First-principles data

Calculations on HfPd2Zn3 (space group P4mm) with r2SCAN meta-GGA yield an absorptive part of the interband relative permittivity at 0.5 eV of 119, an absorptive part of the interband relative permittivity at 0.75 eV of 58, an absorptive part of the interband relative permittivity at 1 eV of 41, an absorptive part of the interband relative permittivity at 1.25 eV of 29, an absorptive part of the interband relative permittivity at 1.5 eV of 18 and an absorptive part of the interband relative permittivity at 2 eV of 12. With r2SCAN meta-GGA, we obtain for Sc3O2S2 (space group C2/m, No. 12) an absorptive part of the interband relative permittivity at 3 eV of 0.31 and an absorptive part of the interband relative permittivity at 5 eV of 6.7. With r2SCAN meta-GGA, we obtain for the Ta-V-Mo compound Ta4VMo5 (space group P4/mmm, No. 123) an absorptive part of the interband relative permittivity at 3 eV of 20 and an absorptive part of the interband relative permittivity at 5 eV of 17. With r2SCAN meta-GGA, we obtain for CaPdGaSn (space group R3m) an absorptive part of the interband relative permittivity at 0.5 eV of 36, an absorptive part of the interband relative permittivity at 0.75 eV of 23, an absorptive part of the interband relative permittivity at 1 eV of 21, an absorptive part of the interband relative permittivity at 1.25 eV of 21, an absorptive part of the interband relative permittivity at 1.5 eV of 16 and an absorptive part of the interband relative permittivity at 2 eV of 13. With r2SCAN meta-GGA, we obtain for Sc2ZnB2 (scandium zinc boride) (space group Cmmm, No. 65) an absorptive part of the interband relative permittivity at 3 eV of 12 and an absorptive part of the interband relative permittivity at 5 eV of 8.3. With r2SCAN meta-GGA, we obtain for TiMoGe4 (space group Cmmm) an absorptive part of the interband relative permittivity at 3 eV of 23 and an absorptive part of the interband relative permittivity at 5 eV of 15. Calculations on the Sr-Mg-Ga compound SrMgGa (space group C2/m, No. 12) with r2SCAN meta-GGA yield an absorptive part of the interband relative permittivity at 3 eV of 10 and an absorptive part of the interband relative permittivity at 5 eV of 3.6. Calculations on CsCl-type HgLi with r2SCAN meta-GGA yield an absorptive part of the interband relative permittivity at 3 eV of 5.1 and an absorptive part of the interband relative permittivity at 5 eV of 1.1.